yttrium scandium gallium nitride (YScGa2N4) (P2/m), V(Sc) (q = 0), 32-atom cell, from the pure elements by PBEsol -> formation energy 8.44 eV
calcium copper zinc germanide (Ca2Cu4ZnGe3) (P-4m2), Al(Zn), 1 in 4 by r²SCAN+D3(BJ) -> energy of substitution -0.34 eV